Simulation summary

bare Pt(111) surface, ordered monolayer of the phosphonic acid C12H11O3P (R-PO(OH)2 → RPO3H* + ½ H2, R = biphenyl-4-yl) by BEEF-vdW on rev-vdW-DF2 geometries (remark: not checked against measurements; a small difference, which magnifies errors; at one density or more, includes a rearrangement of the surface) => ΔE per added molecule (4.28 → 5.00 molecules/nm², ΔE < 0 favorable) 0.8 eV
gaseous TeMe(OtBu), name: (tert-butoxo)(methyl)tellurium by ωB97M-V without VV10//ωB97X-D3(BJ) (remark: not checked against measurements) => isotropic static electronic polarizability 16.2 Å³
one adsorbed Al atom at a B-type step (triangular microfacet) of Al(111) with an alternating Al–Ta step edge by transition-state theory on PBEsol with r²SCAN+rVV10's prefactor (remark: the same calculation in r2SCAN+rVV10 missed its lab check on barriers; the added element's arrangement is assumed; only a scale, as the barrier is under 3 kT) => terrace diffusion hop rate per path at 25 °C 2.3e+12 s⁻¹, terrace diffusion hop rate per path at 100 °C 2.3e+12 s⁻¹, terrace diffusion hop rate per path at 250 °C 2.4e+12 s⁻¹, terrace diffusion hop rate per path at 400 °C 2.5e+12 s⁻¹
monoclinic ZrO2 (P21/c), Au on Zr's site, charge 0, spin 1/2, about C1 symmetry, nucleus: O with 3 Zr at 2.08 to 2.18 Å, 2.71 Å from the atom with the most spin by r²SCAN on HSE06 geometries (remark: this charge is never the stable one) => ¹⁷O quadrupolar coupling constant CQ 0.94 MHz, Voronoi spin population of the atom 0.025 electrons
amorphous In-Ga-Zn oxide (In:Ga:Zn = 1:4:1), Ga atom (bonded to 5 O at 1.87 to 2.08 Å), defect-free, quenched sample 4 by LAK on r²SCAN geometries (remark: such values missed their lab check; a learned potential made the glass) => ⁷¹Ga quadrupole coupling C_Q (eQV_zz/h) -18.2 MHz
the reaction Ru(CH3)(Cp)* → Ru(Cp)* + CH3* on Ru(0001) by harmonic transition-state theory on RPBE//rev-vdW-DF2 (remark: an adsorbate's ring lies on the surface, and has nearly left its metal; the barrier may be far too high, as the top wasn't joined to the reactant; no saddle, as the path falls straight to the products) => log10 of the forward rate constant in s⁻¹ at 200 °C 12.2, log10 of the forward rate constant in s⁻¹ at 300 °C 12.2, log10 of the forward rate constant in s⁻¹ at 400 °C 12.1
amorphous phase of In-Ga-Zn-O with 5:1:6 cation stoichiometry, O atom (of a hydroxyl; neighbours In at 2.24 Å (which has 6 O), In at 2.25 Å (5 O), Zn at 2.27 Å (5 O); H at 0.970 Å; 0.97 Å from the defect) at interstitial H (charge +1; as a hydroxyl; nearest metals In at 2.6 Å, In at 2.6 Å, Zn at 2.7 Å, Zn at 2.7 Å and In at 3.0 Å), broadening width 1 eV, energies corrected to reproduce the experimental peak in ZnO by LAK with a full core hole on r²SCAN geometries (remark: not checked against measurements; a learned potential made the glass) => maximum cross-section σ_max of the 1st of 3 O K-edge absorption peaks 1.49 Mb, O K-edge XAS peak cross-section (peak 2 of 3) 1.00 Mb, O K-edge XANES peak cross-section (peak 3 of 3) 0.53 Mb
amorphous phase of In-Ga-Zn-O with 2:1:1 cation stoichiometry, O atom (bonded to 1 In, 1 Ga and 1 Zn at 1.81 to 2.10 Å), pristine, quenched model 8 by r²SCAN with semicore states (remark: such values missed their lab check; a learned potential made the glass) => ¹⁷O C_Q 5.20 MHz
tantalum(IV) carbide (Fm-3m), free-standing 1.12 nm thick (100) film, at 300 K, for charge transport in the [011] direction in a slab of 5 atomic planes by PBEsol on rescaled r²SCAN geometries (remark: not checked against measurements) => ballistic electrical conductance per unit transverse length 14.9 G₀/nm, ballistic conductance normalised to cross-sectional area 1.04 ×10¹⁵ S/m², area-normalized ballistic conductance relative to bulk 0.961, σ/σ_bulk in the constant relaxation time approximation with τ = τ_bulk 0.824
one Al adatom on graphene stretched biaxially by 1.5% by DFT (PBEsol) (remark: the same calculation in r2SCAN+rVV10 missed its lab check on metal adatoms) => adsorption energy referenced to the isolated gas-phase atom (negative if bound) -1.390 eV
pristine amorphous Al2O3, etch step CCl4(g) → CCl3 (near the surface, with no covalent bond to it) + Cl (on 1 Al), with the surface's Al-O formed, where the CCl3 is held as a cation (CCl4 breaking its C-Cl bond), A_cell = 1.11 nm² by r²SCAN+rVV10 (remark: one patch of a glass that a learned potential made; charges from the smooth valence density) => transition-state Bader charge q of the reacting aluminum atom 2.48 e, transition-state Bader charge q of the reacting oxygen atom -1.65 e, transition-state Bader charge q of the reacting carbon atom 0.40 e, transition-state Bader charge q of the reacting chlorine atom -0.64 e
CH3CH2I(ads) → CH3CHI(ads) + H(ads) on Mo(110) at a PF3 precoverage of 3.6 nm⁻², slab cell with a surface area of 1.12 nm² by r²SCAN+rVV10//rev-vdW-DF2 (remark: the same calculation in rev-vdW-DF2 missed its lab check on clean surfaces' barriers; the path may rise further; only an estimate, as no saddle converged; further bonds break past the saddle; the top lies below the separated reactants or products) => transition-state energy relative to the adsorbed reactant 0.60 eV, reverse reaction barrier with respect to separately adsorbed products -0.94 eV